Simulation summary

- TiGeO4, film, in (100) orientation,, about 9 Å thick, orientation given in the ordered crystal's axes, with hafnium in place of the outermost titanium: HSE12s+SOC ionization energy 7.66 eV